Simulation summary

With r²SCAN+rVV10, we obtain for a surface O atom (bonded to Si, and to Hf of the adsorbate; 0.3 Å below the adsorbate-free surface's top heavy atom) beside the adsorbed product of the step O-Hf(NEt2)3* + H2O → O-Hf(NEt2)2(OH)* + HNEt2 (earlier: Hf(NEt2)4 binds at O-H and loses NEt2 as HNEt2) on α-cristobalite SiO2 (101) with silanol number αOH = 4.9 nm⁻² (single silanols) (coverage 0.61 per nm²) (remark: the product may have lower forms) a bond length O-Si of 1.59 Å and a bond length O-Hf (to the adsorbate) of 1.98 Å.